{"formula": "bare α-Al2O3(0001)", "case": "ordered monolayer of the phosphonic acid C11H25O3P (R-PO(OH)2 → RPO3H* + H*, R = undecyl, H* on a surface anion), 5.11 molecules per nm², 1 per cell", "xc": "optB88-vdW on rev-vdW-DF2 geometries", "remark": "this kind of calculation missed its lab check; such changes were mostly too negative; protons moved, so the layer isn't quite the equation's product; includes a rearrangement of the surface", "vacuum level shift ΔE_vac on coating, excluding band bending [eV]": -0.13}
{"formula": "methylated amorphous SiO2 as a model for SiOCH, with 2.8 Si–CH3 nm⁻² and 1.4 OH nm⁻²", "case": "reaction O-H* + Hf(NMe2)4 → O-Hf(NMe2)3* + HNMe2 (Hf(NMe2)4 = tetrakis(dimethylamido)hafnium), 1.45 nm² periodic slab model", "xc": "r2SCAN+rVV10", "remark": "not checked against measurements; one patch of a glass that a learned potential made; the slab may have a lower form", "E(adsorbed products) − E(separated reactants) [eV]": -2.40, "ΔE, separated reactants → separated products [eV]": -1.59, "product desorption energy [eV]": 0.82}
{"formula": "the gas-phase ion-pair formation e⁻ + Ti(tBu)Cl3 → TiCl3⁻ + tBu⁺ + e⁻", "xc": "r2SCAN-D4//ωB97X-D3(BJ)", "remark": "not checked against measurements", "thermodynamic energy threshold E_thr at 0 K [eV]": 6.92}
{"formula": "FSG (SiOF) with 7 at.% F (modeled as Si36F8O68)", "case": "reaction Si-O + NH3 → Si-NH2 + H-O of one molecule with one Si-O bond, representative scissile bond of 1.62 Å, attacked Si center 4-fold coordinated by O, departing O 2-fold by Si with a bond angle of 141°", "xc": "r2SCAN on r2SCAN+rVV10 geometries", "remark": "the same calculation in r2SCAN+rVV10 missed its lab check on reaction energies; the glass is a bond-switching model", "net reaction energy E_rxn (reference: molecule in vacuum and empty glass matrix, negative values favorable) [eV]": 0.96}
{"formula": "amorphous InGaZnO4 of low density (5.24 g/cm³)", "case": "O atom (bonded to 2 In and 1 Zn; 3.06 Å from the defect) at interstitial H (charge -1; as H on metal; nearest metals Ga at 1.6 Å, In at 2.7 Å, Ga at 2.7 Å, Ga at 2.9 Å and Zn at 2.9 Å)", "xc": "LAK on r2SCAN geometries", "remark": "such values missed their lab check; a learned potential made the glass; usually not the lowest form at this charge", "oxygen-17 quadrupolar coupling C_Q [MHz]": 3.93}
{"formula": "homogeneous gas reaction in which Pt(CH2CHCH2)2 and SiH2Cl2 swap ligands to yield Pt(CH2CHCH2)Cl and SiH2ClCH2CHCH2", "xc": "ωB97X-D3(BJ)", "TS entropy at 298 K and 1 bar relative to separated reactants (singlet pathway, step 2 of 2) [J/(mol K)]": -163.1, "ΔE_ZPE (separated reactants → transition state of singlet step 2 of 2) [kJ mol⁻¹]": 1.8}
{"formula": "4H-silicon carbide", "case": "B interstitial (B_i), polytype 4H, defect charge +2, total spin 1/2, point group close to C3v", "xc": "r2SCAN on HSE06 geometries", "sum of B atomic spin populations [electrons]": 0.44, "sum of C atomic spin populations [electrons]": 0.31, "sum of Si atomic spin populations [electrons]": 0.25}
{"formula": "nickel monoaluminide", "sg": "Pm-3m", "case": "Sc on Ni's site at the antiphase boundary on (110), 1/2[1-11] shift, after a sideways translation away from the ideal geometry", "xc": "RPBE on r2SCAN geometries", "remark": "not checked against measurements", "E_seg at the site nearest the fault plane, negative for binding [eV]": -0.519}
{"formula": "AlB2-type YB2", "sg": "P6/mmm", "case": "r2SCAN structure", "xc": "LAK", "areal ballistic conductance for transport normal to the (0001) plane [×10¹⁵ S/m²]": 0.521, "areal ballistic conductance for transport normal to the (10-10) plane [×10¹⁵ S/m²]": 0.623, "areal ballistic conductance for transport normal to the (11-20) plane [×10¹⁵ S/m²]": 0.619, "areal ballistic conductance for transport normal to the (10-11) plane [×10¹⁵ S/m²]": 0.592}
{"formula": "a-HfSiO4", "case": "reaction Si-O + H2 → Si-H + H-O of one molecule with one Si-O bond, at one 1.59 Å bond picked for a low transition state, with the attacked Si bonded to 4 O, and the leaving O to 1 Si and 1 Hf at an angle of 103° to the bond, in the product", "xc": "r2SCAN+rVV10", "remark": "a learned potential made the glass; other bonds change too; the attacked bond doesn't fully break", "net Bader charge of the silicon atom under attack [e]": 3.18, "Bader charge on the leaving O atom [e]": -1.44, "net atomic charge of the molecule's attacking H from Bader analysis [e]": -0.68, "Bader charge on the transferred H atom [e]": 0.69}
{"formula": "one P atom replacing one Si atom 1.9 Å under the Si-terminated (011) face of PtSi", "case": "b < a < c setting", "xc": "rev-vdW-DF2", "height h of P above the top atoms of the bare surface [Å]": -1.80, "displacement Δr of P from its nominal lattice site [Å]": 0.06, "shortest P–Pt distance [Å]": 2.42, "shortest P–Si distance [Å]": 2.79, "atoms-in-molecules (AIM) charge of phosphorus [e]": 0.12, "maximum host-atom displacement [Å]": 0.08}
{"formula": "gaseous Zn(allyl)Cl", "case": "name: (allyl)chlorozinc", "xc": "ωB97M-V//ωB97X-D3(BJ)", "C 2p contribution to the orbital from which the electron is removed in vertical ionisation [%]": 84, "Zn 4s contribution to the orbital from which the electron is removed in vertical ionisation [%]": 7, "r_rms (ionized orbital, vertical ionization) [Å]": 1.9}
{"formula": "HfZrO4", "sg": "Pc", "case": "Sc on Hf's site next to interstitial H, polar orthorhombic phase, Hf and Zr in alternate (001) planes, charge 0, C1 symmetry, local vibrational mode: the highest of 3, mainly a stretch of O-H", "xc": "r²SCAN", "mode kinetic energy fraction on the defect H": 0.94, "modal KE fraction (O neighbour, 0.97 Å from defect H)": 0.06}
{"formula": "wet-etch reaction in which aqueous OH⁻ breaks the Si-Si bond of silicon modeled as a Si(SiH3)(OH)F-SiH3 cluster", "case": "associative attack at 1 molar etchant, with 3 more water molecules included explicitly", "xc": "DLPNO-CCSD(T)/CBS//B3LYP-D4 plus ωB97M-V/SMD solvation", "remark": "this method missed its lab check", "Δ‡G at 25 °C (greatest increase from the reactants or any preceding local minimum) [kJ mol⁻¹]": 52.9, "lg(k/s⁻¹) per bond from Eyring theory at 25 °C and c(etchant) = 1 mol/L": 3.5}
{"formula": "bare Ru(0001)", "case": "C atom (bonded to 2 H, N and C) of intact adsorbed BuNH2, coverage 0.99 per nm²", "xc": "RPBE ΔSCF on r2SCAN+rVV10 geometries", "remark": "its lab check passed, but had no case like this", "C 1s core-electron binding energy (CEBE) from EF on a scale anchored to one measured line [eV]": 285.88}
{"formula": "loss of one B atom from adsorbed BN(CH3)2 to the Mo(321) surface, leaving N(CH3)2* and B*", "xc": "r2SCAN+rVV10//rev-vdW-DF2", "remark": "the same calculation in rev-vdW-DF2 missed its lab check", "reaction barrier measured from the adsorbed reactant [eV]": 1.22}
{"formula": "third transition state for Si–Ge bond cleavage in Si(OH)3-GeH3 (SiGe cluster model) by HF in water", "case": "3 further explicit waters, etchant at 1 mol/L, associative path; at this point: H transfer", "xc": "ωB97M-V/SMD//B3LYP-D4", "intrinsic atomic orbital partial charge on the central silicon atom [e]": 2.01, "leaving Ge atom charge (IAO) [e]": -0.20}
{"formula": "rock salt Al0.67Sc0.33N with O on 12.5% of the anion sites and compensating vacancies on 4.17% of the cation sites", "case": "stress-free, one quasi-random Al30Sc16N42O6 cell", "xc": "r2SCAN+rVV10", "mean Bader charge on Al atoms [e]": 2.53, "mean Bader charge on Sc atoms [e]": 1.92, "mean Bader charge on N atoms [e]": -2.31, "mean Bader charge on O atoms [e]": -1.57}
{"formula": "amorphous In-Ga mixed oxide with a molar In-to-Ga ratio of 1:2", "case": "O atom (bonded to 3 Ga; 3.43 Å from the defect) at interstitial H (charge -1; as a hydroxyl; nearest metals Ga at 2.4 Å, In at 2.5 Å, In at 2.8 Å, Ga at 2.9 Å and Ga at 3.0 Å)", "xc": "r²SCAN", "remark": "not checked against measurements; a learned potential made the glass; it may ionize in a larger cell; metals trap two of the electrons, and in HSE06 such forms are almost never as stable as charge +1; without the cell's charged background, about 0.2 eV higher per unit of positive charge; with the core hole its sign may differ", "initial-state oxygen 1s core-electron binding energy minus its mean value in the film without defects [eV]": 0.23, "initial-state oxygen 1s core-electron binding energy minus that of the same atom without the defect [eV]": 0.01}
{"formula": "a 5-layer stack of BN in Ab Bc Ab Ba Cb stacking", "case": "sites lettered from the bottom, anions in capitals", "xc": "optB86b-vdW", "remark": "not checked against measurements", "vacuum-aligned VBM (upper-side vacuum) [eV]": -6.008, "E_CBM w.r.t. the vacuum above the top surface [eV]": -1.884}
{"formula": "beta-silicon nitride", "case": "Hg-on-Si substitution (HgSi), net magnetization 1 μB (q = -3), 0 μB (q = -4)", "xc": "HISS", "remark": "it has rearranged away from the named sites; one charge is never the lowest (negative U); an unsure charge correction; this method missed its lab check", "(-3/-4) level relative to the valence band maximum [eV]": 5.55, "(-3/-4) level's depth below the conduction band minimum [eV]": 1.07}
{"formula": "N-doped amorphous Ga-Zn-O (one N_O, Ga:Zn = 5:1)", "case": "at an O site with original Ga–O bond lengths of 1.84, 1.92 and 1.96 Å", "xc": "HISS", "remark": "a learned potential made the glass; not checked against measurements, and a related check on crystals missed; one site in one model", "energy of reaction of ½N2 with the oxygen vacancy of charge 0 to give a filled site of charge -1 (Fermi level at the bottom of the conduction band, negative if energetically favourable) [eV]": -1.60, "energy of reaction of ½N2 with the oxygen vacancy of charge +2 to give a filled site of charge -1 (Fermi level at the bottom of the conduction band, negative if energetically favourable) [eV]": -2.58}
{"formula": "gas-phase reaction Al(N(CH3)2)2(hfac) → Al(N(CH3)2)(hfac) + N(CH3)2", "case": "hfac: hexafluoroacetylacetonate", "xc": "a collision-limit estimate on ωB97M(2)//PBE0-D3(BJ) with Lindemann falloff", "remark": "not checked against measurements", "log k upper limit (base 10, k in s⁻¹) at 300 °C and 100 Pa N2": -7.6}
{"formula": "gaseous CoOF", "case": "name: fluorooxocobalt", "xc": "ωB97M-V without VV10//ωB97X-D3(BJ)", "remark": "not checked against measurements", "α_iso (static, electronic) [Å³]": 4.48}
{"formula": "trigonal tellurium", "case": "P interstitial (P_i)", "xc": "HSE", "remark": "an unsure finite-size correction; a lower state may be missing; a charge may not be stable; this method missed its lab check on levels", "E_ZPL (electron capture, initial charge 0) [eV]": 0.38, "Franck–Condon relaxation energy on electron trapping by the 0 charge state [eV]": 0.22, "mean phonon energy Eph for capture of an electron by the 0 charge state [meV]": 10, "lower limit on the Huang–Rhys factor for electron capture by a center of charge 0": 21.2, "classical energy barrier to non-radiative electron capture by the defect in charge state 0 [eV]": 0.03}
{"formula": "surface site with coordination number 5 on α-AlF3(01-12)", "case": "ligand transfer F* + BCl3 → Cl* + BFCl2, which hands Cl to a top Al atom (originally bonded to 5 F), in-plane supercell area: 1.92 nm2", "xc": "r2SCAN+rVV10", "remark": "the saddle may be that of another motion", "q_Bader(F, reacting atom) at the TS [e]": -0.88, "q_Bader(B, reacting atom) at the TS [e]": 2.26, "q_Bader(Cl, reacting atom) at the TS [e]": -0.80}
{"formula": "La4B4Cl5", "sg": "C2/m", "case": "r2SCAN-relaxed structure, b < c < a", "xc": "LAK + Boltzmann transport with a constant mean free path", "remark": "the same calculation in r2SCAN missed its lab check; may not be converged; so anisotropic that a polycrystal's value can lie far from the mean; numerically unsure, as it hardly conducts in one direction", "apparent carrier concentration from the magnitude of the mean Hall coefficient at 295 K [×10²² cm⁻³]": 0.0358}
{"formula": "CH3(ads) on Ir(111)", "case": "periodic surface cell of 1.03 square nanometres", "xc": "rev-vdW-DF2", "remark": "the surface itself rearranges; a forced packing, past saturation", "work function at an adsorbate density of 12.6 nm⁻² [eV]": 4.28, "Δq_Bader per adsorbate (mean, negative for electron gain) at 12.6 nm⁻² [e]": -0.15}
{"formula": "*CHNH → *HCN + *H on the Al/Rh-terminated RhAl(110) facet", "xc": "rev-vdW-DF2", "remark": "not checked against measurements", "ΔE_rxn (species adsorbed separately) [eV]": 0.13}
{"formula": "isolated K atom on suspended single-layer h-BN containing a hexavacancy (one hexagonal ring removed)", "xc": "r2SCAN+rVV10", "remark": "this method missed its lab check; the saddle is unconfirmed", "ΔETS for atom permeation, referenced to the gas-phase atom [eV]": -3.36, "transition-state energy for passing through the sheet, relative to bulk K [eV]": -2.44, "energy relative to an adatom on the pristine sheet at the transition state for passing through [eV]": -3.17}
{"formula": "dissociation step *COH → *OH + *C on the (0001) facet of Co", "xc": "optB88-vdW//rev-vdW-DF2", "remark": "the same calculation in rev-vdW-DF2 missed its lab check", "reaction barrier measured from the adsorbed reactant [eV]": 1.48}
{"formula": "one added water molecule (whole or as two hydroxyls) in amorphous In-Ga-Zn oxide (In:Ga:Zn = 1:4:1)", "case": "at a site beside a void where it rests at charge 0 as two hydroxyls, with O bonded to Ga at 2.01 Å, In at 2.11 Å, and O bonded to Ga at 1.93 Å, In at 2.33 Å, Fermi level at the conduction band minimum, against water vapour", "xc": "DD-PBE0", "remark": "a learned potential made the glass; not checked against measurements, and a related check on crystals missed; without dispersion; one site in one model", "defect formation energy E^f[X^q] for q = 0 [eV]": -0.58}